Formula & Symmetry & System & Functional & Remark & Result \\
\hline
IrPt$_2$AgAl$_4$ & Pmmm & - & mBEEF & - & density of states within about 0.2 eV of the Fermi level 0.351 states/eV per atom \\
La$_3$RuAl & Fmmm & - & r2SCAN & - & density 6.678 g/cm³; mean distance to the nearest neighbour 2.936 Å; lattice constant a 6.840 Å; lattice constant b 9.700 Å; lattice constant c 16.33 Å; mean distance from the Al site to its first shell of neighbours 2.571 Å \\
C$_3$H$_9$ClSi & P2$_1$/m & at 4 GPa & HSE06+D3 & - & lattice constant a 5.724 Å; lattice constant b 7.011 Å; lattice constant c 6.095 Å; density 1.476 g/cm³; mean distance to the nearest neighbour 1.212 Å \\
LaPtPdIn & P6$_3$mc & - & MACE-MPA-0 (machine-learned potential) & - & shear modulus (Hill average) 31.92 GPa; Young's modulus (Hill average) 83.57 GPa; elastic constant C11 128.8 GPa; elastic constant C12 64.80 GPa; elastic constant C13 44.46 GPa; elastic constant C33 102.2 GPa \\
ZrGeO4 & C2/m & - & SCAN & - & calculated smallest direct gap 4.429 eV \\
Sn$_3$Si$_3$N$_8$ & C2 & +1.5% uniaxial strain along [001] & evGW0@r2SCAN & - & calculated band gap 2.97 eV \\
Pt$_2$Co$_3$Si$_4$ & P3m1 & - & HISS & - & calculated band gap 0.00 eV \\
HfTi$_3$Bi$_2$P$_2$ & P3m1 & - & PET-MAD-S 1.6 (machine-learned potential) & - & elastic constant C44 93.56 GPa; Poisson's ratio (Hill average) 0.246; longitudinal speed of sound in a polycrystal 4.781 km/s; transverse speed of sound in a polycrystal 2.776 km/s; elastic Debye temperature 341.9 K \\
Ti$_3$MoC$_4$ & I4/mmm & - & PET-OMAD-S (machine-learned potential) & without LO-TO splitting & highest zone-center phonon frequency 645 cm⁻¹ \\
ZnSnP$_{14}$ & Pnma & +1.5% uniaxial strain along [010] & PET-MAD-S 1.6 (machine-learned potential) & - & volume 21.5 Å³ per atom \\
Cs2I3BrF2 & I4mm & - & N12 & - & shear modulus (Hill average) 2.54 GPa; Young's modulus (Hill average) 7.01 GPa; elastic constant C11 11.73 GPa; elastic constant C12 7.46 GPa; elastic constant C13 4.84 GPa \\
SnC & P3m1 & - & PBEsol & - & calculated band gap 0.83 eV \\